First-principles data

Crystal & Case & Method & Remark & Initial-state oxygen 1s core-electron binding energy minus its mean value in the film without defects [eV] & Initial-state O 1s core-level binding energy shift relative to the same atom in the defect-free structure [eV] \\
\hline
amorphous InGaZnO4 of low density (5.24 g/cm³) & O atom (bonded to 2 In and 1 Ga; 1.94 Å from the defect) at an O vacancy (charge +2; the missing O was bonded to 1 In and 2 Ga; nearest metals Ga at 1.9 Å, Ga at 2.0 Å, In at 2.6 Å, In at 3.0 Å and Zn at 3.5 Å) & r²SCAN & not checked against measurements; a learned potential made the glass; without the cell's charged background, about 0.2 eV higher per unit of positive charge; with the core hole its sign may differ & 0.51 & 0.66 \\